Computed values

Crystal; Symmetry; System; Method; Remark; Log10 of the solubility in N atoms per host atom (100 °C); Log10 of the solubility in N atoms per host atom (400 °C); Log10 of the solubility in N atoms per host atom (800 °C)
hafnium (Hf); No. 194; bound vacancy–nitrogen pair, vacancies in equilibrium, under 1 bar each of NH3 and H2, if no compound forms; r2SCAN+rVV10 on rescaled r2SCAN geometries; "not checked against measurements; a site further from the vacancy may bind it more; beyond the dilute limit, so only a formal value"; 10.3; 6.7; 5.2
AuAl2; Fm-3m; interstitial N, under 1 bar of N2, if no compound forms; RPBE on rescaled r2SCAN geometries; not checked against measurements; -26.3; -16.1; -11.3